First-principles data

Crystal; Symmetry; System; Theory; Remark; Surface energy γ [J/m2]
PtPdSi₂ (platinum palladium silicide); Pmc2₁; (010) surface, 6.0 Å film; WC; doubtful: it includes the strain energy of another functional's geometry; 2.13
CuAl₃ intermetallic; R-3m; (010) surface, 7.0 Å film; r2SCAN; doubtful: it includes the strain energy of another functional's geometry; 1.09